HSE06 hybrid DFT gives a neutral Ag vacancy (4-fold site) in Ba2Ag3In4Ga (space group P-4m2) (30-atom cell) an electronic density of states near the Fermi level (within about 0.4 eV) of 0.459 states/eV per atom.
r2SCAN meta-GGA gives Mn substituting for Co in CoPdP (space group P4/nmm) (1 in 8) an electronic density of states near the Fermi level (within about 0.4 eV) of 0.369 states/eV per atom.
r2SCAN+D3(BJ)-ATM predicts that a neutral Zr antisite on the Ti site (site 2 of 3) in Zr$_5$Ti$_3$N$_8$ (space group P2/m, no. 10) (cell size N$_{atoms}$ = 32) has an electronic density of states near the Fermi level (within about 0.4 eV) of 0.359 states/eV per atom.
HSE06 hybrid DFT gives a Bi-on-Ni substitution in HfNi$_2$Si$_2$ (space group I4/mmm, no. 139) (1 out of 10) an electronic density of states near the Fermi level (within about 0.4 eV) of 0.272 states/eV per atom.
MS1 gives Y$_3$InS (space group Cmcm, no. 63) an electronic density of states near the Fermi level (within about 0.4 eV) of 0.721 states/eV per atom.
GGA-PBEsol gives Na$_4$TcO$_5$ (space group I4, no. 79) (remark: doubtful: the cells may be in different spin or electronic states, so their differences needn't come from the stated change) an electronic density of states near the Fermi level (within about 0.4 eV) of 0.483 states/eV per atom.
r2SCAN+SOC predicts that a neutral Ba monovacancy in trigonal barium disilicide (cell size N$_{atoms}$ = 27) has an electronic density of states near the Fermi level (within about 0.4 eV) of 0.353 states/eV per atom.
r2SCAN meta-GGA gives a vanadium-on-Sn substitution in A15 Ta$_3$Sn (1 out of 8) an electronic density of states near the Fermi level (within about 0.4 eV) of 0.886 states/eV per atom.
GGA-PBEsol gives a Pb-on-Ta substitution (site 2 of 2) in Ta$_5$Nb$_3$C$_8$ (space group P4/mmm, no. 123) (1 out of 10) an electronic density of states near the Fermi level (within about 0.4 eV) of 0.338 states/eV per atom.
GAM gives a Na-on-Ta substitution in TaS$_2$ (tantalum disulfide) (space group R-3m, no. 166) (1 out of 8) an electronic density of states near the Fermi level (within about 0.4 eV) of 0.387 states/eV per atom.
HSE03 gives a Ta-on-Pt substitution in A15 Nb$_3$Pt (space group Pm-3n, no. 223) (1 out of 8) an electronic density of states near the Fermi level (within about 0.4 eV) of 0.812 states/eV per atom.
HSE06 hybrid DFT gives P substituting for N in Zr3Zn3N (space group Fd-3m) (1 in 4) (remark: doubtful: the average over energy may be far from the value at the Fermi level itself, and can even change the other way) an electronic density of states near the Fermi level (within about 0.4 eV) of 0.505 states/eV per atom.
r2SCAN meta-GGA gives a neutral Te antisite on the Se site in Y$_2$TeSe (space group R3m, no. 160) (cell size N$_{atoms}$ = 28) (remark: doubtful: the average over energy may be far from the value at the Fermi level itself, and can even change the other way) an electronic density of states near the Fermi level (within about 0.4 eV) of 0.343 states/eV per atom.
HSE06 hybrid DFT predicts that a Sn-on-In substitution in TaNbIn (space group I4mm, no. 107) (1 out of 9) has an electronic density of states near the Fermi level (within about 0.4 eV) of 0.530 states/eV per atom.
r2SCAN meta-GGA predicts that In3GaTe4 (space group Cmmm) has an electronic density of states near the Fermi level (within about 0.4 eV) of 0.408 states/eV per atom.
HSE06 hybrid DFT predicts that a Mn-on-Al substitution (site 1 of 3) in MoAl$_5$ (space group P6$_3$22, no. 182) (1 out of 30) (remark: doubtful: the cell isn't fully relaxed) has an electronic density of states near the Fermi level (within about 0.4 eV) of 0.172 states/eV per atom, a spin polarization P close to the Fermi level of 5.60 %, a total spin moment m$_s$ of the cell of 4.851 Bohr magnetons and a maximum local spin moment of 4.166 Bohr magnetons.